Q: What does vdW-DF2 give for GeZr₂S₃Se₃ in P3m1, no. 156 (+1.5% biaxial strain in the (10-10) plane)?
A: The softest optical mode frequency at q = 0 (negative if unstable) is 15.26 1/cm.